| crystal | symmetry | case | theory | remark | result |
|---|---|---|---|---|---|
| HfMo3N4 | P2/m | - | DFT (r2SCAN) | - | N(E) within ~0.2 eV of EF 0.429 states/eV per atom |
| ZrTiSiGe | Pm | at 12 gigapascals | MS2 | - | N(E) within ~0.2 eV of EF 0.448 states/eV per atom |
| Ni2PBr | P-6m2 | - | DFT (PBEsol) | - | N(E) within ~0.2 eV of EF 0.893 states/eV per atom; Fermi-surface average of vF 2.721 10⁵ m/s |
| FeCoNi2 | R-3m | -1% biaxial strain in the (0001) plane | AM05 | - | N(E) within ~0.2 eV of EF 1.054 states/eV per atom; Fermi-surface average of vF 3.064 10⁵ m/s; spin polarisation of the electronic states near the Fermi level -61.31 %; largest local magnetic moment (spin contribution) 2.302 Bohr magnetons; ΔE vs. the undeformed cell 3.329 meV per atom; average of the two in-plane principal stresses (tension taken as positive) -5.072 GPa |
| WV2 | Fd-3m | - | DFT (PBE) | - | N(E) within ~0.2 eV of EF 0.550 states/eV per atom; Voigt–Reuss–Hill shear modulus 95.76 GPa; Hill Young's modulus EH 252.7 GPa; single-crystal elastic constant C11 368.4 GPa; single-crystal elastic constant C12 165.7 GPa; single-crystal elastic constant C44 92.18 GPa |
| BaMoO3 | Pm-3m | at 20 gigapascals | DFT (PBE) | - | N(E) within ~0.2 eV of EF 0.346 states/eV per atom |
| ZrHfInC | P-6m2 | - | DFT (PBEsol) | - | N(E) within ~0.2 eV of EF 0.264 states/eV per atom |
| HfMoN2 | P-3m1 | +3% biaxial strain parallel to (0001), zero out-of-plane strain | DFT (PBE) | doubtful | N(E) within ~0.2 eV of EF 0.360 states/eV per atom; Fermi-surface average of vF 3.267 10⁵ m/s |
| Ca2ZrRuO6 | P4/mmm | - | DFT (r2SCAN) | - | N(E) within ~0.2 eV of EF 0.203 states/eV per atom; spin polarisation of the electronic states near the Fermi level -89.68 %; largest local magnetic moment (spin contribution) 1.518 Bohr magnetons |
| TiTa2NbC4 | Cm | +3% biaxial strain in the (010) plane, other dimensions held | DFT (PBEsol) | - | N(E) within ~0.2 eV of EF 0.334 states/eV per atom; ΔE vs. the undeformed cell 42.54 meV per atom; average of the two in-plane principal stresses (tension taken as positive) 20.25 GPa |
| Cs2CuAlCl6 | P4/mmm | in the unit cell of Cs2CuAlBr6 | revPBE | - | N(E) within ~0.2 eV of EF 0.053 states/eV per atom |
| Al2Cu | Immm | - | DFT (r2SCAN) | - | N(E) within ~0.2 eV of EF 0.329 states/eV per atom; Fermi-surface average of vF 11.21 10⁵ m/s |
| ZrN | P63/mmc | uniaxial strain ∥ [1-100]: -2% | DFT (PBE) | - | N(E) within ~0.2 eV of EF 0.281 states/eV per atom; ΔE vs. the undeformed cell 6.624 meV per atom; longitudinal stress in uniaxial tension (+) or compression (−) -8.537 GPa |
| Ni2GeSi | Pmn21 | uniaxial strain ∥ [100]: +1% | DFT (r2SCAN) | - | N(E) within ~0.2 eV of EF 0.259 states/eV per atom |
| NiCu2Zn | P4/mmm | uniaxial strain ∥ [001]: +3% | DFT (PBEsol) | - | N(E) within ~0.2 eV of EF 0.292 states/eV per atom; ΔE vs. the undeformed cell 4.033 meV per atom; longitudinal stress in uniaxial tension (+) or compression (−) 3.774 GPa |
| InAuAl2P4 | Pmm2 | - | DFT (PBEsol) | - | N(E) within ~0.2 eV of EF 0.358 states/eV per atom |